Calculated properties

Calculations on ordered Ta$_{0.1}$Nb$_{0.9}$ in P4/mmm with LDA yield a density of states within about 0.2 eV of the Fermi energy of 1.599 states/eV per atom. Calculations on intermetallic MgGa in C2/m (uniaxially strained by +0.8% along [001]) with LAK (remark: doubtful: the cells may differ in a second way, such as a distortion that only some of them made, so their differences needn't come from the stated change) yield a density of states within about 0.2 eV of the Fermi energy of 0.341 states/eV per atom and an average band velocity magnitude at E$_{F}$ of 11.18 10⁵ m/s. Calculations on intermetallic ZrCo$_{2}$Ga in Fm$\bar{3}$m (cell parameters taken from ZrPd$_{2}$Ga) with PBEsol yield a density of states within about 0.2 eV of the Fermi energy of 0.536 states/eV per atom, an average band velocity magnitude at E$_{F}$ of 3.100 10⁵ m/s, a spin polarisation of the electronic states near the Fermi level of 54.37 % and a maximum local spin moment of 0.722 μB. With M06-SX, we obtain for bcc molybdenum a density of states within about 0.2 eV of the Fermi energy of 0.371 states/eV per atom and an average band velocity magnitude at E$_{F}$ of 10.99 10⁵ m/s. With r²SCAN, we obtain for ordered Mg$_{0.5}$Cd$_{0.5}$CoO$_{2}$ in Cmmm a density of states within about 0.2 eV of the Fermi energy of 0.474 states/eV per atom, a spin polarisation of the electronic states near the Fermi level of -79.96 % and a maximum local spin moment of 2.683 μB. With r²SCAN, we obtain for the titanium tungsten tantalum carbide TiW$_{2}$TaC$_{4}$ in C2/m a density of states within about 0.2 eV of the Fermi energy of 0.249 states/eV per atom. Calculations on intermetallic Ag$_{6}$CdGa in P4/mmm with WC yield a density of states within about 0.2 eV of the Fermi energy of 0.297 states/eV per atom. With HSE06, we obtain for Sc$_{4}$Sb$_{2}$PS in P4/mmm (cell parameters taken from Sc$_{4}$Sb$_{2}$PSe) a density of states within about 0.2 eV of the Fermi energy of 0.234 states/eV per atom. With LDA, we obtain for hexagonal ditantalum nitride in P$\bar{3}$1m (uniaxially strained by -2.4% along [1$\bar{1}$00]) a density of states within about 0.2 eV of the Fermi energy of 0.360 states/eV per atom. With HSE06, we obtain for intermetallic PbGa$_{2}$ in I4/mmm a density of states within about 0.2 eV of the Fermi energy of 0.419 states/eV per atom. With r²SCAN, we obtain for MoCo4Al5 in P4/mmm a density of states within about 0.2 eV of the Fermi energy of 0.567 states/eV per atom. Calculations on Co$_{6}$BSn$_{2}$ in P$\bar{6}$2m (cell parameters taken from Co$_{6}$BGe$_{2}$) with vdW-DF-cx yield a density of states within about 0.2 eV of the Fermi energy of 1.096 states/eV per atom, a spin polarisation of the electronic states near the Fermi level of -40.11 % and a maximum local spin moment of 0.814 μB. With PBEsol, we obtain for C15 ScIr$_{2}$ in Fd$\bar{3}$m a density of states within about 0.2 eV of the Fermi energy of 0.720 states/eV per atom, a Voigt–Reuss–Hill shear modulus of 111.2 GPa, a modulus of elasticity (Hill average) of 288.9 GPa, a second-order elastic constant C$_{11}$ of 347.2 GPa, a second-order elastic constant C$_{12}$ of 184.7 GPa and a second-order elastic constant C$_{44}$ of 137.3 GPa. Calculations on intermetallic Mg$_{3}$Pd$_{4}$Ga$_{2}$ in P$\bar{3}$m1 (ε$_{biax}$ = -1.2% in the (0001) plane) with SOGGA yield a density of states within about 0.2 eV of the Fermi energy of 0.367 states/eV per atom and a ⟨σ$_{∥}$⟩ (tension positive) of -3.288 GPa. With HSE06+D3(BJ), we obtain for the gold silver bromide AuAgBr$_{5}$ in C2/m (remark: doubtful: the k-mesh, or the interpolation on it, may be too coarse) a density of states within about 0.2 eV of the Fermi energy of 0.068 states/eV per atom. With vdW-DF-cx, we obtain for intermetallic Mn$_{2}$Pd$_{3}$Au$_{3}$ in Pmmm a density of states within about 0.2 eV of the Fermi energy of 0.206 states/eV per atom, a spin polarisation of the electronic states near the Fermi level of 57.77 % and a maximum local spin moment of 3.989 μB. Calculations on Sc$_{4}$C$_{3}$P in R$\bar{3}$m with TM yield a density of states within about 0.2 eV of the Fermi energy of 0.606 states/eV per atom. With HSE06, we obtain for the titanium palladium silicide TiPd$_{5}$Si in P4/mmm a density of states within about 0.2 eV of the Fermi energy of 0.340 states/eV per atom, a Voigt–Reuss–Hill shear modulus of 74.34 GPa, a modulus of elasticity (Hill average) of 197.4 GPa, a second-order elastic constant C$_{11}$ of 263.6 GPa, a second-order elastic constant C$_{12}$ of 169.3 GPa and a second-order elastic constant C$_{13}$ of 140.8 GPa. Calculations on SrPd$_{2}$AsP$_{3}$ in Imm2 (ε$_{biax}$ = -0.8% in the (010) plane) with mBEEF yield a density of states within about 0.2 eV of the Fermi energy of 0.173 states/eV per atom, an E$_{strain}$ of 1.506 meV per atom and a ⟨σ$_{∥}$⟩ (tension positive) of -1.511 GPa. Calculations on the aluminum titanium bismuth oxide AlTi$_{2}$BiO$_{6}$ in I4mm with WC yield a density of states within about 0.2 eV of the Fermi energy of 0.306 states/eV per atom, a spin polarisation of the electronic states near the Fermi level of 55.47 % and a maximum local spin moment of 0.852 μB. Calculations on ordered Sn$_{0.5}$Ge$_{0.5}$ in P6$_{3}$mc with r²SCAN yield a density of states within about 0.2 eV of the Fermi energy of 0.019 states/eV per atom and an energy per atom referenced to the Amm2 structure of -235.5 meV per atom. With BLYP, we obtain for the strontium cobalt phosphide SrCo$_{4}$P$_{3}$ in P4/mmm (cell parameters taken from SrRh$_{4}$P$_{3}$) a density of states within about 0.2 eV of the Fermi energy of 1.019 states/eV per atom. Calculations on ordered Mg$_{0.5}$Hg$_{0.5}$O in Pmmn (cell parameters taken from MgCdO$_{2}$) with r²SCAN yield a density of states within about 0.2 eV of the Fermi energy of 0.053 states/eV per atom. With LDA, we obtain for the magnesium tin carbide MgSn$_{3}$C in Pm$\bar{3}$m a density of states within about 0.2 eV of the Fermi energy of 0.632 states/eV per atom. With HSEsol, we obtain for MgGa6Al in P4/mmm (at 5 GPa) (remark: doubtful: the k-mesh, or the interpolation on it, may be too coarse) a density of states within about 0.2 eV of the Fermi energy of 0.293 states/eV per atom. With r2SCAN+rVV10, we obtain for the tantalum titanium bismuth phosphide TaTi$_{3}$Bi$_{2}$P$_{2}$ in P3m1 a density of states within about 0.2 eV of the Fermi energy of 0.412 states/eV per atom. Calculations on Mo2Co in I4/mcm (-0.75% uniaxial strain along [110]) with HSEsol yield a density of states within about 0.2 eV of the Fermi energy of 0.754 states/eV per atom. With PBEsol, we obtain for the scandium bismuth antimonide ScBi$_{2}$Sb in Cmc2$_{1}$ a density of states within about 0.2 eV of the Fermi energy of 0.549 states/eV per atom. With r²SCAN, we obtain for intermetallic TaCu$_{5}$ in C2/m a density of states within about 0.2 eV of the Fermi energy of 0.368 states/eV per atom and an energy per atom referenced to the P4/mmm structure of 42.87 meV per atom. With r²SCAN, we obtain for intermetallic Mg$_{7}$Tl in P$\bar{6}$m2 a density of states within about 0.2 eV of the Fermi energy of 0.375 states/eV per atom. Calculations on Ni4Cu3 in I4/mmm with HSE06 yield a density of states within about 0.2 eV of the Fermi energy of 0.370 states/eV per atom, a spin polarisation of the electronic states near the Fermi level of -46.69 % and a maximum local spin moment of 0.931 μB. With r2SCAN+D3(BJ), we obtain for Sb2Te3 in R-3m (remark: doubtful) a density of states within about 0.2 eV of the Fermi energy of 0.273 states/eV per atom.